{"formula": "trigonal Sn₃SSe₅", "sg": "No. 156", "case": "fixed Pt₃SSe₅ cell", "xc": "DFT-LDA", "electronic density of states near the Fermi level (within about 0.2 eV) [states/eV per atom]": 0.277}
{"formula": "rhombohedral ordered Hg₀.₅Zn₀.₅Se", "sg": "No. 160", "case": "+1% isotropic strain within the (0001) plane", "xc": "GGA-PBEsol", "strain energy [meV per atom]": 1.193, "mean in-plane stress σ∥ (positive = tensile) [GPa]": 0.906}